* Ir thermal ALD on Ir(111) with IrH(CO)$_{4}$ as the precursor and NH$_{3}$ as the co-reactant, doses: 10 Pa for 2 s then 100 Pa for 10 s, with 5 s purges: a mean-field microkinetic model on rev-vdW-DF2 (worse than guessing on published processes) (remark: this model missed its lab check; the model has no sink for the precursor's carbon, so any that stays limits growth; unlimited, CVD-like growth from an endless supply of gas) net growth per cycle (GPC) of Ir at 100 °C 4.5 atoms/nm², net growth per cycle (GPC) of Ir at 200 °C 1800 atoms/nm², net growth per cycle (GPC) of Ir at 300 °C 120000 atoms/nm², net growth per cycle (GPC) of Ir at 400 °C 120000 atoms/nm²